Computed values

According to one-shot HSE06 on r2SCAN+rVV10 orbitals and geometries, a slab model of the orthorhombic Pca21 HfO2 (011) surface (free-standing, 8 cation layers) (polar axis c, with 1 HCl taken up on each face per 37 Å² cell) (remark: this method missed its lab check; it may have no barrier to the lower form; sensitive to the arrangement of H; only metastable; the k-mesh can miss a band edge) has an ionization energy (IE) from the bulk VBM at the face with positive polarization charge of 7.97 eV and a bulk-based ionization potential (IP) of the negative polar face of 10.29 eV. According to one-shot HSE06 on r2SCAN+rVV10 orbitals and geometries, an isolated AlN(11-20) slab of 10 cation planes built from the P6_3mc wurtzite phase (with 1 NH3 taken up on each face per 27 Å² cell) (remark: this method missed its lab check; sensitive to the arrangement of H; the k-mesh can miss a band edge) has an ionization energy from the bulk VBM averaged over both surfaces of 6.51 eV. According to HSE06 on r2SCAN+rVV10 geometries, a slab model of the orthorhombic Pca21 Hf0.5Zr0.5O2 (010) surface (free-standing, 4 cation layers) (polar axis c, Hf and Zr in alternate planes, with 2 H2O taken up on each face per 27 Å² cell) (remark: not checked against measurements; sensitive to the arrangement of H; the k-mesh can miss a band edge) has an average ionization potential of the two surfaces of 7.87 eV, a χ (mean of both faces) of 2.05 eV and a computed band gap E_g (counting any surface states) of 5.81 eV. At the one-shot HSE06 on r2SCAN+rVV10 orbitals and geometries level, a slab model of the orthorhombic Pca21 ZrO2 (111) surface (free-standing, 5 cation layers) (polar axis c, with 1 × (O²⁻ added on the positive face and O²⁻ taken off on the negative face) per 46 Å² cell) (remark: not checked against measurements; the k-mesh can miss a band edge) shows an ionization potential of the positively poled surface of 6.90 eV, an IP on the negative side of the polarization of 6.71 eV, an electron affinity χ of the positively poled surface of 1.78 eV, an electron affinity χ of the negatively poled surface of 1.59 eV and a computed band gap E_g (counting any surface states) of 5.12 eV.